DFT results

Q: What does ωB97M(2) with measured sublimation enthalpies give for the reaction Ni(acac)2(g) → Ni(s) + 3 C2H4(g) + 4 CO(g) + H2(g) (acac: acetylacetonate) (remark: the same calculation in ωB97M-V missed its lab check)?
A: The 298 K reaction enthalpy is 5.27 eV.

Q: What does r²SCAN give for a Ga atom (bonded to 4 O; to 5 O without the defect; 2.46 Å from the defect) at an O vacancy holding one H (charge -1; as H on metal; the missing O was bonded to 2 Ga and 2 Zn; nearest metals Ga at 1.6 Å, Zn at 1.7 Å, Zn at 2.0 Å, Ga at 2.5 Å and Zn at 3.4 Å) in amorphous InGaZnO4 (cooled at 3 K/ps) (remark: such values missed their lab check; a learned potential made the glass; it may ionize in a larger cell; metals trap two of the electrons, and in HSE06 such forms are almost never as stable as charge +1)?
A: The ⁷¹Ga quadrupolar coupling constant C_Q is 17.8 MHz and the asymmetry ηQ of the quadrupole coupling tensor is 0.79.